According to revPBE+D3(BJ), substitutional Bi in trigonal Se (selenium) [P3$_{1}$21] (1 in 27) (remark: doubtful: it includes the strain energy of another functional's geometry) has a substitution energy of 0.0 eV.

At the DFT (PBE) level, Au at the Ag position in tetragonal Ti$_{2}$Ag intermetallic [I4/mmm] (1 in 9) (remark: doubtful: it includes the strain energy of another functional's geometry) shows a substitution energy of -0.9 eV.

According to PET-OMAD-S (machine-learned potential), S at the N position (next to 6 Hf) in rhombohedral ordered Hf$_{0.75}$Ti$_{0.25}$N [R-3m] (1 in 16) has a substitution energy of 3.0 eV.

According to MACE-MPA-0+D3(BJ) (machine-learned potential), Ge at the In position in CuPt-ordered In$_{0.5}$Ga$_{0.5}$As (1 in 7) has a substitution energy of 0.7 eV.

At the DFT (PBE) level, vanadium at the Nb position in trigonal NbSi$_{2}$ (niobium disilicide) [P3$_{1}$12] (1 in 9) (remark: doubtful: it includes the strain energy of another functional's geometry) shows a substitution energy of 0.5 eV.

At the r2SCAN+D3(BJ)-ATM level, Ge at the Al position in tetragonal AgAlTe$_{2}$ (silver aluminum telluride) [I-42d] (1 in 10) (remark: doubtful: it includes the strain energy of another functional's geometry) shows a substitution energy of 2.0 eV.

At the MACE-MPA-0 (machine-learned potential) level, Mn at the Al position in B2 nickel monoaluminide [Pm-3m] (1 in 16) shows a substitution energy of 1.0 eV.

At the DFT (PBEsol) level, As substituting for Si in Zr2Si [I4/mcm] (1 in 8) shows a substitution energy of -0.6 eV.